r²SCAN predicts that BeZn3Te4 (space group P3m1) (remark: without LO-TO splitting) has a highest optical phonon frequency at Γ of 461 cm-1.